Calculated properties

Calculations on a freestanding 1.19-nm-thick (111)-oriented thin film of Ag (Fm-3m) (thickness: 5 atomic layers, top-side adsorbate: ordered H at 6.9 atoms/nm², temperature: 300 K, transport direction: [10-1]) with RPBE on rescaled r2SCAN geometries (remark: not checked against measurements) yield a ballistic electrical conductance per unit transverse length of 8.68 G₀/nm, a ballistic conductance per unit area of 0.554 ×10¹⁵ S/m², a ratio of ballistic conductance per cross-sectional area to that of the bulk of 0.639, a conductivity relative to bulk at the same constant relaxation time of 0.462 and a G_bal/G_bal,clean along the same crystal direction of 0.622.

Calculations on Lu on Hf's site next to Nb on Hf's site in monoclinic HfO2 (P21/c) (charge +1, spin 1/2, about C1 symmetry, nucleus: Nb with 7 O at 1.89 to 2.25 Å, part of the defect, 3.7 Å from the atom with the most spin) with HSE06 (remark: transition-metal guests' couplings missed their lab check) yield a smallest-magnitude principal value of the ⁹³Nb hyperfine tensor of -1.20 MHz, a ⁹³Nb principal hyperfine coupling constant of intermediate magnitude of -2.13 MHz, a largest-magnitude principal value of the ⁹³Nb hyperfine tensor of -2.43 MHz and a core-polarisation contribution to A_iso(⁹³Nb) of 0.08 MHz.

Calculations on the reaction OH* + H2S → SH* + H2O (surface group's replacement) on hydroxylated ZnO (wurtzite) (0001), 5.6 bridging OH/nm^2 (1.08 nm² surface cell) with rev-vdW-DF2//r2SCAN+rVV10 (remark: not checked against measurements; a barrierless path may exist; a higher saddle may lie on the way; other bonds change too; the polar slab has an unscreened field; the product isn't quite the equation's; the saddle covers only a later part of the step) yield an E_a,overall incl. desorption (largest energy increase from any state to a later one) of 0.86 eV.

Calculations on the N_O–N_O complex in MgO (Fm-3m) (ground-state structure at each charge state q) with r²SCAN (remark: not checked against measurements) yield a (3+/2+) thermodynamic transition level above the valence band edge of 0.55 eV, a ∂(ε(+3/+2) − E_VBM)/∂P of -47 meV/GPa and a linear pressure coefficient of E_CBM − ε(+3/+2) of 109 meV/GPa.

With r²SCAN, we obtain for a Zn atom (bonded to 4 O; 3.36 Å from the defect) at interstitial H (charge -1; as H on metal; nearest metals In at 1.8 Å, Zn at 2.5 Å, Zn at 2.6 Å, Zn at 2.7 Å and Zn at 3.2 Å) in a-In-Zn-O (cation ratio In:Zn = 1:3) (remark: such values missed their lab check; a learned potential made the glass; usually not the lowest form at this charge) a nuclear quadrupole coupling constant C_Q of ⁶⁷Zn of -15.7 MHz and a η (EFG) of 0.27.

Calculations on CdS (F-43m) ([100] tensile deformation with full transverse and shear relaxation) with r²SCAN (remark: past the first instability in r2SCAN) yield an E_strain at tensile strain ε = 25% of 189.1 meV/atom, an E_strain at tensile strain ε = 27.5% of 233.6 meV/atom, an E_strain at tensile strain ε = 30% of 282.9 meV/atom, an E_strain at tensile strain ε = 32.5% of 336.7 meV/atom, an E_strain at tensile strain ε = 35% of 394.9 meV/atom and an E_strain at tensile strain ε = 37.5% of 456.8 meV/atom.

Calculations on the Ru_Al defect in wurtzite AlN (charge +2, spin 1/2, about Cs symmetry, nucleus: N with 3 Al at 1.95 to 1.96 Å and 1 Ru at 1.96 Å, 1.96 Å from the atom with the most spin) with r2SCAN on HSE06 geometries (remark: in a test radical the isotropic part was over 25% off the all-electron value) yield an isotropic ¹⁴N hfcc of 2.73 MHz and an axial part b of the ¹⁴N hyperfine interaction (A∥ = a_iso + 2b) of 4.09 MHz.

With HSE06 on r2SCAN+rVV10 geometries, we obtain for Mg-Hf co-doped wurtzite Al0.75Sc0.25N with 8.33% Mg and 8.33% Hf on the cation sites (0 GPa, one Al28Sc12Hf4Mg4N48 quasirandom supercell, spatially uniform +P to −P switching through P6_3/mmc) a calculated bandgap energy (at the transition state) of 2.76 eV.

Calculations on the La_Hf defect in HfZrO4 (Pc) (spin-polarized, total moment 2 μB at charge state +1 and 1 μB at charge state 0) with HSE06 (remark: the same atoms are lower as another defect; such energies were too low in their lab check) yield a vertical photoluminescence energy for electron capture at charge +1 of 3.58 eV.

Calculations on the S_O–Li_Ga complex in monoclinic Ga2O3 (charge +1, spin 1/2, on the Ga site with 4 O at a mean 1.84 Å and the O site with 3 Ga at a mean 1.91 Å, about C1 symmetry, nucleus: O with 1 S at 1.59 Å, 1 Ga at 1.94 Å and 1 Li at 1.94 Å, 1.59 Å from the atom with the most spin) with DD-PBE0 on HSE06 geometries (remark: this charge is never the stable one) yield an isotropic part of the ¹⁷O hyperfine tensor of -14.9 MHz, a uniaxial hyperfine constant b of the oxygen-17 nucleus (A∥ = a + 2b) of -26.0 MHz, a ¹⁷O C_Q of -10.2 MHz and a Voronoi spin population of the atom of 0.140 electrons.

With r2SCAN on HSE06 geometries, we obtain for the S_O–S_O complex in quartz (SiO2) (P3_221) (charge +1, spin 1/2, about C2 symmetry, nucleus: O with 2 Si at 1.60 to 1.63 Å, 3.06 Å from the atom with the most spin, mean of 2 alike) (remark: in a test radical the isotropic part was over 25% off the all-electron value) an isotropic part of the ¹⁷O hyperfine tensor of -2.43 MHz and a uniaxial hyperfine constant b of the oxygen-17 nucleus (A∥ = a + 2b) of -1.25 MHz.

Calculations on an individual Mn adatom on Ru(0001) at +1.5% (tensile) in-plane biaxial strain with RPBE (remark: the same calculation in r2SCAN+rVV10 missed its lab check on metal adatoms) yield an energy of adsorption from the free atom (negative for stable adsorption) of -3.097 eV.

With r²SCAN, we obtain for F-43m GaAs with [Ca_Ga] = 1.4×10²¹ cm⁻³ (6.25% of Ga sites) (periodically repeated neutral dopants, lattice constants fixed at the undoped r2SCAN values) (remark: the same calculation in HSE06 missed its lab check) a spin-orbit-induced change in the Drude effective mass of the dopant-free host with the same number of holes in rigid bands of 17 %.

Calculations on the reaction N2H4(g) → N2H3* + H* (dissociative adsorption; N2H3 goes to the In atom and H to the N atom) at two bonded surface atoms (bare In and bare N) on unpassivated clean InN(11-20) surface (1.40 nm² surface cell) with r2SCAN+rVV10 yield a N-In bond length of the newly formed bond in the product of 2.15 Å and a H-N bond length of the newly formed bond in the product of 1.02 Å.

Calculations on the Ga(C2H5)3···O pre-reaction complex for gas-phase abstraction leading to Ga(CH3CH)(C2H5)2 + OH (total spin 1) with ωB97X-D3(BJ) yield a carbon–hydrogen distance for the bond that the reaction cleaves of 1.10 Å, a C–H Mayer BO (bond cleaved in the reaction) of 0.94, an O-H internuclear distance for the bond formed in going from reactants to products of 3.12 Å and a Mayer bond order for the oxygen–hydrogen bond established in the course of the reaction of 0.00.

Calculations on the gas-phase protolysis Ti(CH3)2Cp2 + CH3OH → Ti(CH3O)(CH3)2Cp + CpH with PBE0-D3(BJ)//ωB97X-D3(BJ) (remark: the same calculation in ωB97M-V missed its lab check on transition metals' reaction enthalpies) yield a 298 K reaction enthalpy of -5.8 kJ mol⁻¹.